Computed values

Formula; Symmetry; System; Functional; Result
Ti3STe5; P3m1; -; r2SCAN+rVV10; "electronic DOS in a window of about ±0.2 eV centered on the Fermi energy 0.416 states/eV per atom; Voigt–Reuss–Hill shear modulus 20.24 GPa; modulus of elasticity (Hill average) 49.79 GPa; C11 90.80 GPa; C12 22.63 GPa; C13 12.55 GPa"
CuNi₂Pt₂Ru₃; Fmmm; -1% (001) biaxial strain; LDA; electronic DOS in a window of about ±0.2 eV centered on the Fermi energy 1.498 states/eV per atom
IrZr₂; I4/mcm; strained +4.5% in shear between [100] and [001]; LDA; "electronic DOS in a window of about ±0.2 eV centered on the Fermi energy 1.194 states/eV per atom; strain energy per atom 3.976 meV per atom; shear stress σs 1.440 GPa"
Hf₃InV₂; Cmmm; -; HISS; "electronic DOS in a window of about ±0.2 eV centered on the Fermi energy 0.243 states/eV per atom; spin polarization around the Fermi energy -66.60 %; largest local spin magnetic moment μ_spin 2.545 Bohr magnetons"
GePt₄Si₃; Pm; -; MS-B86bl; electronic DOS in a window of about ±0.2 eV centered on the Fermi energy 0.224 states/eV per atom
Ti2Pt3; C2/m; -; LDA (VWN); electronic DOS in a window of about ±0.2 eV centered on the Fermi energy 0.859 states/eV per atom
CuW₃; Pm3̄n; -; r2SCAN; electronic DOS in a window of about ±0.2 eV centered on the Fermi energy 0.727 states/eV per atom
hexagonal close-packed elemental manganese; -; -; BEEF-vdW; "electronic DOS in a window of about ±0.2 eV centered on the Fermi energy 1.480 states/eV per atom; Fermi velocity averaged over the Fermi surface 3.031 10⁵ m/s"
LaPdGaSn; R3m; -; optB88-vdW; "electronic DOS in a window of about ±0.2 eV centered on the Fermi energy 0.493 states/eV per atom; Fermi velocity averaged over the Fermi surface 5.155 10⁵ m/s"
SrCaAl; P4/nmm; -; HSE06; electronic DOS in a window of about ±0.2 eV centered on the Fermi energy 0.635 states/eV per atom
InMg₇; Fm3̄m; -; PBEsol+D3; electronic DOS in a window of about ±0.2 eV centered on the Fermi energy 0.416 states/eV per atom
PtAlPb; F-43m; -; HSE06; "electronic DOS in a window of about ±0.2 eV centered on the Fermi energy 0.272 states/eV per atom; Fermi velocity averaged over the Fermi surface 11.78 10⁵ m/s; Voigt–Reuss–Hill shear modulus 24.57 GPa; modulus of elasticity (Hill average) 68.47 GPa; C11 147.7 GPa; C12 86.70 GPa"